DFT results

v2-sregTM gives AlIr₂NbSr (I4̄m2) a density of electronic states g(E) within roughly 0.2 eV on either side of the Fermi level of 0.953 states/eV per atom.
DFT (LDA) predicts that AlSr₃O (Pm3̄m) (cell parameters taken from Sr₃InO) has a density of electronic states g(E) within roughly 0.2 eV on either side of the Fermi level of 1.034 states/eV per atom.
DFT-PBEsol predicts that ScSi₂ (Cmcm) has a density of electronic states g(E) within roughly 0.2 eV on either side of the Fermi level of 0.363 states/eV per atom.
rMS-RPBEl predicts that NiPdMg₂ (P4/mmm) has a density of electronic states g(E) within roughly 0.2 eV on either side of the Fermi level of 0.350 states/eV per atom.